DFT results

Calculations on Y_Cu substitutional defect in amorphous Cu50Ta50 (avg. over sites) with DFT-r2SCAN (remark: this method missed its lab check; a learned potential made the glass; only 1 site gave a value; sites were chosen for an easy hop of the host's atom) yield a vacancy-assisted diffusion activation energy measured from the Cu self-diffusion value (difference of migration barriers, less the binding to the vacancy) of -0.63 eV.